Computed values

[r2SCAN meta-GGA] amorphous In-Ga-Zn oxide (In:Ga:Zn = 1:1:2), O atom (bonded to 2 In, 1 Ga and 1 Zn; to 1 In, 1 Ga and 1 Zn without the defect; 3.80 Å from the defect) at interstitial H (charge -1; as a hydroxyl; nearest metals Zn at 2.4 Å, In at 2.6 Å, In at 2.7 Å, Ga at 2.9 Å and Zn at 2.9 Å) (remark: such values missed their lab check; a learned potential made the glass; it may ionize in a larger cell; metals trap two of the electrons, and in HSE06 such forms are almost never as stable as charge +1; includes a lasting rearrangement of the glass): NQCC C_Q for ¹⁷O = 2.90 MHz, η_Q = 0.89
[LAK on r²SCAN geometries] amorphous indium gallium zinc oxide with an atomic ratio of In:Ga:Zn = 3:1:2, O atom (bonded to 3 In and 1 Ga; 3.06 Å from the defect) at an O vacancy holding one H (charge -1; as H on metal; the missing O was bonded to 1 In and 2 Zn; nearest metals Zn at 1.8 Å, Zn at 2.0 Å, In at 2.1 Å, In at 3.3 Å and Ga at 3.4 Å) (remark: such values missed their lab check; a learned potential made the glass; it may ionize in a larger cell; metals trap two of the electrons, and in HSE06 such forms are almost never as stable as charge +1): NQCC C_Q for ¹⁷O = 2.83 MHz